{"formula": "model native oxide of Cu: Cu2O(100), bridging OH coverage 5.6 per nm²", "case": "reaction O-H* + HfCpCl3 → O-Hf(C5H5)Cl2* + HCl (HfCpCl3 = trichloro(cyclopentadienyl)hafnium), 1.43 nm² cell", "xc": "r²SCAN+rVV10", "remark": "not checked against measurements", "reaction energy (from the separated reactants to the adsorbed products) [eV]": -0.89, "reaction energy (from the separated reactants to the separated products) [eV]": -0.64, "desorption energy of the gaseous product [eV]": 0.25}
{"formula": "surface reaction Si(CH3)3_ads → Si(CH3)2_ads + CH3_ads over Ir(111)", "xc": "rev-vdW-DF2", "remark": "not checked against measurements", "reaction energy (each species adsorbed separately) [eV]": -0.51}
{"formula": "NHN_ad → NH_ad + N_ad on TaN(10-11) (ε phase, N termination)", "xc": "optB88-vdW//rev-vdW-DF2", "remark": "not checked against measurements", "reaction energy (each species adsorbed separately) [eV]": -1.76}
{"formula": "bare Ru(0001) surface", "case": "reaction Mo(NMe2)4 → C8H23MoN4* + H* (by C-H scission; Mo(NMe2)4 = tetrakis(dimethylamido)molybdenum), 1.01 nm² cell", "xc": "r²SCAN+rVV10", "remark": "not checked against measurements", "reaction energy (from the separated reactants to the adsorbed products) [eV]": -5.03}
{"formula": "2×1 reconstruction of the Si0.5Ge0.5 (100) surface terminated with one hydrogen per dimerized atom", "case": "reaction Si-H* + aniline → Si-NHPh* + H2, 1.22 nm² cell", "xc": "HSE06-D3(BJ)//r²SCAN+rVV10", "remark": "not checked against measurements; one random arrangement of the alloy", "reaction energy (from the separated reactants to the adsorbed products) [eV]": -0.55, "reaction energy (from the separated reactants to the separated products) [eV]": -0.46, "desorption energy of the gaseous product [eV]": 0.08}
{"formula": "reaction Mo(CH2CHCH2)Cp(CO)2* + O* → Mo(CH2CCH2)Cp(CO)2* + OH* on Mo(321)", "xc": "RPBE//rev-vdW-DF2", "remark": "this method puts whole depositions too far uphill", "reaction energy (each species adsorbed separately) [eV]": 0.04}
{"formula": "hydroxylated monoclinic ZrO2(-111) with 4.5 bridging OH nm⁻²", "case": "reaction O-H* + MoO2Cl2 → O-MoO2Cl* + HCl at a full inhibitor layer of aniline (bound by aniline + OH* → C6H6N* + H2O; 2.3 per nm²), 1.33 nm² cell", "xc": "HSE06-D3(BJ)//r²SCAN+rVV10", "remark": "not checked against measurements; the separated products may be too high", "reaction energy (from the separated reactants to the separated products) [eV]": -0.52}
{"formula": "a-SiO2 with an OH site density of 4.1 sites/nm²", "case": "reaction O-H* + MoO2Cl2 → O-MoO2Cl* + HCl at a full inhibitor layer of butanoic acid (bound by nPrCOOH + OH* → C4H7O2* + H2O; 3.4 per nm²), 1.45 nm² cell", "xc": "HSE06-D3(BJ)//r²SCAN+rVV10", "remark": "not checked against measurements; one patch of a glass that a learned potential made; the slab has a lower form", "reaction energy (from the separated reactants to the adsorbed products) [eV]": 0.77}